DFT results

r²SCAN+rVV10 with HSE06 band edges predicts that the tetragonal AlInAs$_{2}$ (100) [zincblende (110)]/tetragonal CdGeAs$_{2}$ (110) interface (remark: not checked against measurements) has a valence offset (film less substrate) of -0.24 eV and a conduction offset (film less substrate) of 0.70 eV. r²SCAN+rVV10 with dielectric-dependent hybrid r²SCAN band edges gives the cubic InSb (110)/tetragonal CdZnTe$_{2}$ (100) [zincblende (110)] interface (remark: not checked against measurements) a valence offset (film less substrate) of 0.91 eV and a conduction offset (film less substrate) of -0.84 eV.